## unsupported 7-cation-layer (110) slab cleaved from ferroelectric o-ZrO2 (Pca21), polar axis: c, adsorbates: none
r2SCAN+rVV10 results
remark: not checked against measurements
mean cation–anion bond length in cation layer 7 (numbered from the higher-vacuum-level side): 2.075 angstrom

## unsupported 8-cation-layer (011) slab cleaved from ferroelectric o-Hf0.5Zr0.5O2 (Pca21), polar along c, alternating Hf/Zr cation planes, 37 Å² surface cell with 1 O per face exchanged for 2 Cl each, faces named after the polarization direction as cut
r2SCAN+rVV10 results
remark: not checked against measurements; the film left that phase as it relaxed, and what it became depends on the search
layer-averaged bond length for cation layer 7 (layer 1 at the positive polar face): 2.161 angstrom
layer-averaged bond length for cation layer 8 (layer 1 at the positive polar face): 2.165 angstrom